[DFT-PBEsol] Ni2Nb in Immm: bulk modulus = 218 GPa
[DFT-PBEsol] V2HfTaN4 in Pmm2: bulk modulus = 317 GPa
[PET-MAD-S 1.6 (machine-learned potential)] Nb3VC2P2 in P3m1: bulk modulus = 215 GPa
[GAM] TlCaO6Cl in P312: bulk modulus = 83 GPa